HSE06@PBE gives Cs2Se [P63/mmc] a calculated band gap of 2.7 eV.
DFT-LDA predicts that Si4CSn3 [Pm] (+2.4% strain applied along the [100] axis) has a calculated band gap of 0.0 eV.
PBE+D3+SOC predicts that AlIn2As2Sb [P3m1] ((0001)-plane biaxial strain: -0.8%) has a calculated band gap of 0.0 eV.
HSE06@PBE gives ZnCdCa2O4 [Pm] a calculated band gap of 2.9 eV.
r2SCAN meta-GGA gives Bi4PO4I [C2/m] a calculated band gap of 0.7 eV.
In the lab, unstrained AlAs (phase not stated) shows a band gap of 2.2 eV (at 0 or 4 K). HSE06@PBE predicts that wurtzite AlAs [P6_3mc] (+3% equibiaxial strain in (0001), other strain components zero) has a calculated band gap of 1.9 eV.
r2SCAN meta-GGA predicts that Ru3SiGe4 [P3m1] has a calculated band gap of 0.0 eV.
DFT (PBE) gives Sn3CuAu2 [C2/m] (+2% strain applied along the [010] axis) a calculated band gap of 0.0 eV.